Simulation summary

According to HISS+SOC, BrGaS (space group Pmn21) has an electron effective mass of 0.35 mₑ.
At the DFT-PBEsol level, C5Ca4FeNi2 (space group C2/m) (remark: not the ground state) shows a mean atomic volume of 15.3 Å³/atom.
At the WC level, the Pt2Ru (001) surface (space group I4/mmm) (17.5 Å film) (remark: doubtful: it includes the strain energy of another functional's geometry) shows a specific surface energy of 1.91 J m⁻².
According to DFT-r2SCAN, the (110) surface of FeAlO4 (space group I41md) (8.7 Å film) (remark: not the ground state) has a calculated VBM–CBM gap of 0.70 eV.